Simulation summary

## CrSi2-type HfSn2, +1.2% biaxial strain in the (0001) plane
PET-OMat-S (machine-learned potential) results
volume: 23.2 Å³/atom

## hafnium tantalum nitride (HfTa2N3) [P-3m1, trigonal]
PET-MAD-S 1.6 (machine-learned potential) results
compression modulus: 254 GPa

## TaW2MoS8 [Pmm2]
DFT-LDA results
near-Fermi-level density of states (DOS, window half-width ≈ 0.4 eV): 0.271 states/eV per atom

## tantalum vanadium silicide (Ta2VSi6) [C222, orthorhombic]
GGA-PBE results
E_form: -0.44 eV per atom

## ordered Mg0.5Zn0.5Al2O4 [Cm, monoclinic], -0.75% biaxial strain in the (001) plane
GGA-PBE results
volume: 10.0 Å³/atom

## Mg3CdO4 [Pm-3m]
GLLB-SC results
electron effective mass: 0.32 m₀

## intermetallic IrCo2Ni [P3m1, trigonal]
MACE-MPA-0 (machine-learned potential) results
min. optical phonon freq. at Γ (imag. as negative): 92.16 cm^-1

## calcium titanium tin oxide (Ca2TiSnO6) [Fm-3m, cubic], on the lattice of Sr2TiSnO6
PBE0 results
computed E_g: 5.51 eV

## intermetallic NiAuSn8 [C222, orthorhombic], +1% biaxial strain in the (001) plane
GGA-PBE results
volume: 25.7 Å³/atom

## lanthanum yttrium aluminum oxide (LaYAl2O6) [R32, rhombohedral], +2.4% biaxial strain in the (0001) plane
GGA-PBE results
strain energy: 15.92 meV per atom
⟨σ_∥⟩ (tension positive): 9.787 GPa

## intermetallic NbCo3 [Pm-3m, cubic], on the lattice of NbRu3
GGA-PBE results
near-Fermi-level density of states (DOS, window half-width ≈ 0.2 eV): 1.023 states/eV per atom
mean Fermi velocity ⟨v_F⟩: 2.075 10⁵ m/s
spin polarization near the Fermi level: -90.94 %
Hill shear modulus: 49.45 GPa
Young's modulus E in the Hill approximation: 122.0 GPa
elastic constant C11: 111.2 GPa

## ordered Mg0.75Zn0.25O [P4/mmm, tetragonal]
GGA-PBE results
volume: 9.7 Å³/atom